Simulation summary

compound, space group, case, method, remark, result
As1 Ga1 In2 P2, I-4m2, "Mg incorporated on the Ga sublattice, sublattice concentration 1/5", r2SCAN, -, substitution energy 0.19 eV
NbW3CN3, Cm, "Sb substituting for W (next to 1 C and 5 N), 1 in 9", r2SCAN, -, unit-cell parameter a 5.776 angstrom; unit-cell edge length b 5.852 angstrom; unit cell dimension c 5.853 angstrom; mean dopant–neighbour distance over the 6 closest atoms 2.401 angstrom; relative change in volume per atom 3.550 %
Cu1 O1, P4_2/mmc, "Si incorporated on the O sublattice, sublattice concentration 1/16", r2SCAN, -, unit-cell parameter a 2.949 angstrom; unit cell dimension c 5.129 angstrom; mean dopant–neighbour distance over the 4 closest atoms 2.198 angstrom; relative change in volume per atom 3.940 %
Au1 Ca2 Pt1, P4/mmm, "Cu incorporated on the Au sublattice, sublattice concentration 1/8", r2SCAN, -, unit-cell parameter a 3.540 angstrom; unit cell dimension c 7.038 angstrom; mean dopant–neighbour distance over the 8 closest atoms 3.105 angstrom; relative change in volume per atom -0.343 %
As1 H3 K3 Na3 P2, R3, -, DD-RSH-CAM, -, calculated band gap 2.17 eV
Al1 Ru1 Zr1, P31m, "neutral Zr vacancy, vs. pure elements, 27 atoms/cell", SCAN, doubtful: it includes the strain energy of another functional's geometry, energy of formation 4.13 eV
InAl5As6, R3, "neutral As vacancy (site 4 of 4), 24-atom cell", r2SCAN, doubtful, total magnetization of the cell 1.002 μ_B
Ag1 Ta8, I4/mmm, -, WC, -, calculated band gap 0.00 eV